DFT results

a-Ga2O3, Ga atom (neighbours O at 1.89, 1.94, 1.95 and 2.05 Å; H at 1.62 Å; nearest metal Ga at 2.73 Å; 1.62 Å from the defect) at interstitial H (charge -1; as H on metal; nearest metals Ga at 1.6 Å, Ga at 2.0 Å, Ga at 2.7 Å, Ga at 2.8 Å and Ga at 3.2 Å) by HSE06 ΔSCF on r2SCAN geometries (remark: not checked against measurements; a learned potential made the glass; usually not the lowest form at this charge; without the cell's charged background, about 0.2 eV higher per unit of positive charge) -> core-level Ga 2p binding-energy shift (relative to its element's mean in the defect-free film) -0.19 eV
a-InGaZnO4, Ga atom (neighbours O at 1.85, 1.86 and 1.97 Å; H at 1.55 Å; nearest metal Ga at 2.99 Å; 1.55 Å from the defect) at interstitial H (charge -1; as H on metal; nearest metals Ga at 1.6 Å, Zn at 2.9 Å, Ga at 3.2 Å, In at 3.2 Å and Ga at 3.3 Å) by HSE06 ΔSCF on r2SCAN geometries (remark: not checked against measurements; a learned potential made the glass; usually not the lowest form at this charge; without the cell's charged background, about 0.2 eV higher per unit of positive charge) -> core-level Ga 2p binding-energy shift (relative to its element's mean in the defect-free film) -0.22 eV